[rev-vdW-DF2] CH3CH2I* dissociation to C2H5* + I* on O/Mo(110) with 10.7 O atoms/nm², 1.12 nm² surface supercell (remark: not checked against measurements; the layer has a lower arrangement that the search missed): reaction energy (each species adsorbed separately) = -1.36 eV